## MgAg8 (I4/mmm)
r2SCAN results
volume-normalised absorption cross-section of a small spherical particle in water over 400–700 nm: 49 μm²/μm³
volume-normalised absorption cross-section of a small spherical particle in water over 700–1350 nm: 0.51 μm²/μm³

## K3Pm2TmSe6 (C2/m)
r2SCAN+rVV10 results
NN Tm–Se separation: 2.85 Å
NN Pm–Se separation: 2.94 Å
NN K–Se separation: 3.26 Å